Task: estimate the DFT-HSE06 result for ordered Al<sub>0.5</sub>Ga<sub>0.5</sub>Sb<sub>0.75</sub>As<sub>0.25</sub> [P3m1, no. 156].
Answer: theoretical smallest direct gap 0.667 eV